DFT results

Crystal	System	Functional	Remark	Result
InGaZnO₄:Si (R3m, 25% substitution on the Zn site, [Si] = 3.1×10²¹ cm⁻³)	crystal with separate Ga and Zn layers, periodically repeated neutral dopants, lattice parameters fixed at the undoped r2SCAN values	r2SCAN	not checked against measurements	mean Δa/a0 (free cell) 0.449 %; eigenstrain along the c axis 0.309 %; linear strain transverse to c on releasing the cell constraint 0.519 %; dopant-induced linear strain normalized to dopant density 1.46 Å^3; theoretical change in Eg due only to the lattice strain from the dopants -0.048 eV
3C-SiC (space group F-43m) doped with 1.8×10²¹ cm⁻³ Bi occupying 3.7% of the Si sites	periodic dopants in the neutral charge state, lattice vectors of the r2SCAN-relaxed undoped host	r2SCAN	not checked against measurements	mean Δa/a0 (free cell) 0.757 %; dopant-induced linear strain normalized to dopant density 4.23 Å^3; theoretical change in Eg due only to the lattice strain from the dopants 0.015 eV
hexagonal GaN (P63mc) in which Cd substitutes for 2.08% of the Ga (dopant concentration 9.2×10²⁰ cm⁻³)	periodic dopants in the neutral charge state, lattice vectors of the r2SCAN-relaxed undoped host	r2SCAN	not checked against measurements	mean Δa/a0 (free cell) 0.244 %; eigenstrain along the c axis 0.294 %; linear strain transverse to c on releasing the cell constraint 0.220 %; dopant-induced linear strain normalized to dopant density 2.67 Å^3; theoretical change in Eg due only to the lattice strain from the dopants -0.052 eV
InAs:S (F-43m, N_S = 6.6×10²⁰ cm⁻³, 3.7% of As sites)	periodically arranged neutral dopants, cell fixed to the undoped r2SCAN+rVV10 one	r2SCAN	not checked against measurements; rough, as the carriers share unlike valleys	mean Δa/a0 (free cell) 0.110 %; dopant-induced linear strain normalized to dopant density 1.67 Å^3; theoretical change in Eg due only to the lattice strain from the dopants -0.018 eV
Fd-3m silicon host with germanium impurities at 3.12% occupancy of the Si site (1.5×10²¹ cm⁻³)	periodic dopants in the neutral charge state, lattice vectors of the r2SCAN-relaxed undoped host	r2SCAN	-	mean Δa/a0 (free cell) 0.118 %; dopant-induced linear strain normalized to dopant density 0.76 Å^3